Calculated properties

At the HSE06-D3(BJ) on r²SCAN+rVV10 geometries level, one CH<sub>4</sub> molecule on suspended monolayer h-BN containing an 16-atom pore of four rings fused as in pyrene, edged by 10 atoms each terminated with one H (the two faces of the relaxed defect are inequivalent, one labelled upper) (remark: r2SCAN+rVV10 missed its lab check on the few such cases measured; the top lies outside the opening, and another way may avoid it; partly strain, at r2SCAN+rVV10's lattice constant) shows a barrier to pass through the sheet from its physisorption well on the way in from above of 0.077 eV.